Simulation summary

Within r²SCAN with a full core hole, an O atom (neighbours Ga at 1.84 Å (which has 4 O), In at 2.11 Å (5 O), In at 2.12 Å (4 O); 2.98 Å from the defect) at an O vacancy (charge +2; the missing O was bonded to 2 In and 2 Zn; nearest metals Zn at 2.3 Å, In at 2.5 Å, Zn at 3.1 Å, Ga at 3.3 Å and In at 3.3 Å) in a-InGaZnO4 (low density, 5.24 g/cc) (broadening = 1 eV, energy calibrated to expt. ZnO peak) (remark: not checked against measurements; a learned potential made the glass) is found to have a cross section at the 1st of 2 maxima in the O K-edge NEXAFS spectrum of 0.86 Mb and an absolute height of the 2nd of 2 peaks in the oxygen K-edge absorption spectrum of 1.10 Mb.